DFT results

1. Cd4S3Te (space group R-3m), Al substituting for Cd (next to 6 S), 1 in 16: PBEsol density of states N(E) averaged over approximately EF ± 0.4 eV 0.127 states/eV per atom
2. rhombohedral ordered GaP0.5Sb0.5 (space group #160), substitutional Cd on the Ga site (next to 1 P and 3 Sb), dopant: Cd, 25%: LAK density of states N(E) averaged over approximately EF ± 0.4 eV 0.167 states/eV per atom
3. PdTa2S4Se2, sheet: r2SCAN density of states N(E) averaged over approximately EF ± 0.4 eV 0.140 states/eV per atom
4. η2-AlCu (space group C2/m), Co substituting for Cu (site 3 of 3), 1 in 15: LDA density of states N(E) averaged over approximately EF ± 0.4 eV 0.216 states/eV per atom
5. cubic KBi2 (space group #227): LDA (remark: doubtful: the k-mesh, or the interpolation on it, may be too coarse) density of states N(E) averaged over approximately EF ± 0.4 eV 0.343 states/eV per atom
6. HfTaSe4, substitutional Cl on the Se site (next to 1 Hf and 2 Ta) in a sheet, -3% in-plane biaxial strain, 12.5% Cl doping: PBE density of states N(E) averaged over approximately EF ± 0.4 eV 0.390 states/eV per atom
7. trigonal TaWS3Te (space group #156): r2SCAN+rVV10 density of states N(E) averaged over approximately EF ± 0.4 eV 0.402 states/eV per atom
8. tetragonal ordered W0.6Mo0.4 (space group #139), substitutional Cr on the Mo site, 1 out of 10: r2SCAN density of states N(E) averaged over approximately EF ± 0.4 eV 0.495 states/eV per atom
9. AlB2-type YB2 (space group P6/mmm), C substituting for B, under -1% of biaxial strain in the (0001) plane, 1 in 16: PBE density of states N(E) averaged over approximately EF ± 0.4 eV 0.320 states/eV per atom
10. hexagonal LaRu3Si2 (space group #191), substitutional Ba on the La site, 1 out of 6: PBEsol density of states N(E) averaged over approximately EF ± 0.4 eV 0.555 states/eV per atom
11. AlIn3N2P2 (space group R3m): LDA density of states N(E) averaged over approximately EF ± 0.4 eV 0.121 states/eV per atom, energy relative to the composition-weighted average of Al2NP and In2NP in their R3m forms 6.169 meV per atom
12. orthorhombic WTe2 (space group #31): PBE+D3(BJ) density of states N(E) averaged over approximately EF ± 0.4 eV 0.289 states/eV per atom
13. monoclinic Sn4S4SeTe3 (space group #8), neutral Te vacancy (site 2 of 3), 24-atom simulation cell: PBEsol density of states N(E) averaged over approximately EF ± 0.4 eV 0.230 states/eV per atom
14. Ge3C (space group P63mc), neutral Ge-on-C antisite, 32-atom cell: LDA density of states N(E) averaged over approximately EF ± 0.4 eV 0.149 states/eV per atom
15. trigonal ordered Sn0.5Ge0.25Si0.25 (space group #156), substitutional P on the Si site (next to 4 Sn), 1 out of 8: r2SCAN density of states N(E) averaged over approximately EF ± 0.4 eV 0.186 states/eV per atom
16. trigonal TaNbCN (space group #156), substitutional O on the C site (next to 6 Ta), 1 out of 8: PBEsol density of states N(E) averaged over approximately EF ± 0.4 eV 0.385 states/eV per atom
17. orthorhombic ordered TiSi0.75Ge0.25 (space group #69): r2SCAN density of states N(E) averaged over approximately EF ± 0.4 eV 0.561 states/eV per atom
18. tetragonal LaRu2Si2 (space group #139), substitutional Sb on the Si site, dopant: Sb, 10%: PBEsol density of states N(E) averaged over approximately EF ± 0.4 eV 0.483 states/eV per atom
19. B2 LuAu (space group Pm-3m), neutral Lu-on-Au antisite, 32-atom cell: PBE density of states N(E) averaged over approximately EF ± 0.4 eV 0.620 states/eV per atom
20. rhombohedral In4Te3 (space group #166): r2SCAN+SOC density of states N(E) averaged over approximately EF ± 0.4 eV 0.406 states/eV per atom
21. tetragonal TaWMo (space group #107), substitutional Ti on the Ta site, 1 out of 9: r2SCAN density of states N(E) averaged over approximately EF ± 0.4 eV 0.437 states/eV per atom
22. monoclinic Ta2NbAl9 (space group #12), neutral Ta vacancy, 24-atom simulation cell: PBE density of states N(E) averaged over approximately EF ± 0.4 eV 0.217 states/eV per atom
23. TiTaNb2C4 (space group P4mm), neutral Ti vacancy, 32-atom cell: r2SCAN+rVV10+SOC density of states N(E) averaged over approximately EF ± 0.4 eV 0.268 states/eV per atom
24. tetragonal MgPd5P (space group #123), substitutional Li on the Mg site, 1 out of 4: PBEsol density of states N(E) averaged over approximately EF ± 0.4 eV 0.381 states/eV per atom